{"formula": "Sc4PNS2", "sg": "P2/m, no. 10", "xc": "DFT (r2SCAN)", "real permittivity ε′ at 633 nm": 2.7, "imaginary permittivity ε″ at 633 nm": 4.1}
{"formula": "Hf5ZrAl3 intermetallic", "sg": "P63/mcm, no. 193", "xc": "DFT (r2SCAN)", "n(Hf 5d) per atom summed over filled states": 3.1, "EF-referenced center of mass of the occupied Hf 5d partial DOS [eV]": -1.64, "n(Zr 4d) per atom summed over filled states": 3.1, "EF-referenced center of mass of the occupied Zr 4d partial DOS [eV]": -1.47, "n(Al 3p) per atom summed over filled states": 2.4, "EF-referenced center of mass of the occupied Al 3p partial DOS [eV]": -2.32}
{"formula": "BaVMoO6 (barium vanadium molybdenum oxide)", "sg": "C2, no. 5", "xc": "r2SCAN+U", "Curie temperature TC [K]": 22, "T_MFA [K]": 35, "Weiss temperature θW [K]": 35, "magnon bandwidth [meV]": 27, "magnon stiffness constant D [meV Å²]": 49, "exchange stiffness parameter [pJ/m]": 0.15}
{"formula": "Ni3Ir7 intermetallic", "sg": "C2/m, no. 12", "xc": "DFT (r2SCAN)", "E_form [eV/atom]": 0.1}
{"formula": "Hf2Zn", "sg": "I4/mmm", "xc": "DFT (r2SCAN)", "compression modulus [GPa]": 118}
{"formula": "Bi(BF4)3", "sg": "P63/m", "xc": "DFT (r2SCAN)", "cell volume per atom [Å³ per atom]": 12}
{"formula": "CuScSeS", "sg": "C2/m", "xc": "DFT (r2SCAN)", "B/G": 1.99, "vl [km s⁻¹]": 4.96, "shear wave velocity [km s⁻¹]": 2.72, "average elastic wave velocity vm [km s⁻¹]": 3.03, "θD [K]": 335, "minimum lattice contribution to the thermal conductivity [W m⁻¹ K⁻¹]": 0.80}
{"formula": "Na2MgSiO4", "sg": "Pna21, no. 33", "xc": "DFT (r2SCAN)", "n-type DOS effective mass [mₑ]": 0.46, "300 K effective density of conduction-band states NC [cm^-3]": 7.8e+18, "ΔE to next CB [eV]": 1.55, "hole effective mass [mₑ]": 13, "hole DOS effective mass [mₑ]": 21, "effective density of states for holes at room temperature [cm^-3]": 2.4e+21}